Computed values

- Cs2Sr2(CO3)3 [I213]: r2SCAN quadrupole coupling size (Sr) 40.9 MHz, highest NQR line (Sr) 6.81 MHz, field gradient Vzz (C) 2.94 ×10²¹ V/m², field gradient's asymmetry (C) 0.02
- intermetallic La2Ni4Cu5 [Fmmm]: r2SCAN quadrupole coupling size (Ni) 9.58 MHz, highest NQR line (Ni) 5.32 MHz